compound; space group; system; theory; remark; equilibrium activation energy of diffusion by Ru vacancies, from its most stable site (Ru-rich) [eV]; equilibrium activation energy of diffusion by Al vacancies, from its most stable site (Ru-rich) [eV]; equilibrium activation energy of diffusion by Ru vacancies, from its most stable site (Al-rich) [eV]; equilibrium activation energy of diffusion by Al vacancies, from its most stable site (Al-rich) [eV]
RuAl (ruthenium aluminide); Pm-3m, #221; Au dissolved, rich limits set by the pure elements or spontaneous vacancies, ignoring other compounds; DFT-r2SCAN; "this method missed its lab check; this route is in doubt"; 3.95; 6.98; 2.52; 11.24